DFT-PBE run on hexagonal TlNbGe2 (P63mc, no. 186) finished: electronic density of states near the Fermi level (within about 0.2 eV) = 0.484 states/eV per atom
DFT (r2SCAN) run on tetragonal ordered InAs0.5Sb0.5 (P-4m2, no. 115) (remark: doubtful) finished: modulus of rigidity (Hill average) = 20.40 GPa, Young's modulus (Voigt–Reuss–Hill average) = 53.82 GPa, single-crystal elastic constant C11 = 73.59 GPa, single-crystal elastic constant C12 = 36.78 GPa, single-crystal elastic constant C13 = 38.33 GPa, single-crystal elastic constant C33 = 71.87 GPa
DFT (LDA) run on Si5C4Ge (R3m) finished: cell volume per atom = 12.0 Å3/atom
DFT-PBE run on HgGeSe2 (Pmn21) (remark: doubtful: it relaxed to a cell whose proportions differ from the given one's by over 8%) finished: orientationally averaged effective hole mass (harmonic average) = 1.048 m₀
DFT-PBEsol run on TaCrCN (P3m1) finished: electronic density of states near the Fermi level (within about 0.2 eV) = 0.476 states/eV per atom, average band velocity magnitude at EF = 2.819 10⁵ m/s
DFT-PBE run on orthorhombic InAlAsSb (Pmm2, no. 25), +2.4% biaxial strain parallel to (001) finished: unit cell dimension a = 4.449 angstrom, b = 4.492 angstrom, unit-cell parameter c = 6.031 angstrom, mass density = 4.662 g/cm³, average nearest-neighbor distance = 2.636 angstrom, smallest first-neighbour distance of arsenic = 2.571 angstrom
SCAN run on Pb2SSe (P4/mmm), +1.2% biaxial strain in the (001) plane finished: strain-induced change in total energy = 3.171 meV atom⁻¹, direction-averaged in-plane stress σip (positive for tension) = 1.613 GPa
PBE+D3(BJ) run on trigonal PtSTe (P3m1, no. 156), at 1.5 gigapascals finished: cell volume per atom = 19.7 Å3/atom
DFT (r2SCAN) run on tetragonal Hf2ZrTiO8 (P-42m, no. 111) (remark: doubtful) finished: electron band mass = 2.01 m₀
DFT-PBEsol run on Ge3Si2C (Cm) finished: cell volume per atom = 19.0 Å3/atom
DFT (LDA) run on orthorhombic Hg2PbSnS4 (Cmmm, no. 65) finished: ΔEf = -0.36 eV per atom
HSE06@PBE run on monoclinic CSi11 (C2, no. 5) finished: calculated Eg (direct) = 0.968 eV